First-principles data

r2SCAN gives the point defect v_C (q = 0) in CGaV2 MAX phase a ΔM_tot per vacancy of 0.00 μB.

PBEsol gives the point defect V_O (q = 0) in Nb2Ni4O9 [Pbcn] a ΔM_tot per vacancy of 0.00 μB.